tetragonal (P42/nmc) ZrO2 with Ce on 12.5% of the cation sites, clamped to the polar phase's (001) plane at +2% biaxial strain, in its own lowest orientation, one quasi-random Zr28Ce4O64 cell / r²SCAN+rVV10 (remark: the tetragonal cell is distorted, and is tetragonal only on average) / average transverse effective charge Z*T of Ce 5.49 e / average transverse effective charge Z*T of Zr 5.28 e / average transverse effective charge Z*T of O -2.65 e